Calculated properties

Q: What does DFT-r2SCAN give for the Cl interstitial in rhodium silicide (RhSi) (space group P2₁3) (remark: another form may be the real one)?
A: The Bader charge of the Cl defect atom is -0.81 e.

Q: What does r2SCAN + one-dimensional multiphonon theory with HSE06 coupling give for an O vacancy paired with Mg substituting for Al in α-alumina (space group R3̄c) (net spin moment: 1 μB for charge 0, 0 μB for charge -1) (remark: such values missed their lab check badly, and real capture can be far faster)?
A: The direct multiphonon capture cross-section at 300 K (electron capture at charge 0) is 7.7e-18 cm².

Task: estimate the PBEsol on r2SCAN+rVV10 geometries result for a shorted metal-ferroelectric-metal structure of Pca2_1 Hf₀.₅Zr₀.₅O₂(001) with N-terminated WN(0001) as top and bottom electrodes (idealized single-domain stack with sharp interfaces, ordered alloy film of 8 cation planes, its in-plane lattice imposed on WN (NiAs prototype), polarization taken as the change from cubic fluorite) (remark: the same calculation in HSE06 missed its lab check; the electrode is strained by up to 7.2%; the relaxation didn't fully converge; an electrode reconstructed).
Answer: electron barrier (interface that the polarization points away from) 0.97 eV, electron barrier (interface that the polarization points toward) 2.78 eV and hole barrier (interface that the polarization points toward) 1.30 eV

Q: What does DD-r2SCAN give for C on Ge's site next to N on Ge's site in diamond-cubic Ge (space group Fd-3m) (in its lowest form at each charge)?
A: The lowest principal value of the elastic dipole (positive if it expands the crystal) (charge 0) is -24.7 eV, the middle principal value of the elastic dipole (positive if it expands the crystal) (charge 0) is -24.7 eV and the highest principal value of the elastic dipole (positive if it expands the crystal) (charge 0) is 0.2 eV.